t-phase (P42/nmc) ZrO2 with Gd and Ce dopants on 6.25% and 3.12% of the cation sites and compensating vacancies on 1.56% of the O sublattice, stress-free, Zr29Gd2CeO63 SQS supercell, one configuration
functional: DFT (PBEsol)
remark: the same calculation in r2SCAN+rVV10 missed its lab check
average clamped static dielectric constant: 43.1
lowest principal clamped static permittivity ε^S: 24.7
median principal value of the static relative permittivity tensor, constant strain: 48.2
ε_max^S (static, largest principal value): 56.4

OH-terminated amorphous Ta2O5 (4.7 OH nm⁻²), HfCl4 adsorbed on a full inhibitor layer of trimethoxy(propyl)silane (bound by Si(nPr)(OMe)3 + H* → SiC5H13O2* + CH4O; 1.6 per nm²), less one molecule per cell,, supercell area 1.27 nm², p_gas = 10 Pa
functional: transition-state theory on ωB97M-V//r²SCAN+rVV10
remark: not checked against measurements; one patch of a glass that a learned potential made; the slab has a lower form; with estimated vibrations
log10(equilibrium coverage) of the molecularly adsorbed species at 250 °C, as a fraction of sites and with reactions neglected: 0.0